Simulation summary

Crystal & Space group & Theory & Enthalpy of formation [eV per atom] \\
\hline
tetragonal CuTaGeSi & P4/nmm & optB88-vdW & -0.15 \\
monoclinic Nb2SrS6 & C2/m & SevenNet-0 (machine-learned potential) & -1.07 \\